When In3Ga3P5As (space group P3m1) (+1% uniaxial strain along [1-100]) is calculated with PET-MAD-S 1.6 (machine-learned potential), the cell volume per atom is 24 Å³/atom.
We ran r2SCAN on Y3GeN (space group Pm-3m) and found that its cell volume per atom is 21 Å³/atom.